Computed values

Crystal, Symmetry, Case, Theory, γ_surf [J m-2]
monoclinic MgV6O15, Cm, "(010) face, MgV6O15-terminated, with MgV6O15 beneath", DFT (r2SCAN), 0.67
hexagonal ErPtIn, P-62m, "(10-10) face, Er-terminated, with Pt beneath", DFT (r2SCAN), 1.45
monoclinic Ca5As4P4, C2/m, "(110) face, P-terminated, with As beneath", DFT (r2SCAN), 0.91
orthorhombic RbHg2, Imma, "(101) face, terminated by 2 Hg, with Rb beneath", DFT (r2SCAN), 0.32
monoclinic CsCeF5, P21/c, "(10-1) face, terminated by F (out of 3 F), with F, half a layer of F, 2 F, F, CsCeF3, Cs2Ce2F2, CsCeF3, F, 2 F and 3 F beneath", DFT (r2SCAN), 0.27
NaYTiO4, Pbcm, "(011) surface, ending in 2 O over Na2Y2Ti2O4", DFT (r2SCAN), 1.08
rhombohedral BaNiCo3O8, R-3m, "(0001) face, terminated by half a layer of Ba, with 4 O beneath", DFT (r2SCAN), 0.76
orthorhombic ScTi4N5, Immm, "(011) face, terminated by half a layer of N, with Ti, N, Ti, N and Sc beneath", DFT (r2SCAN), 1.91